DFT results

Calculations on TaVN2 [Pmm2] with DFT (r2SCAN) yield a formation enthalpy of -1.29 eV per atom.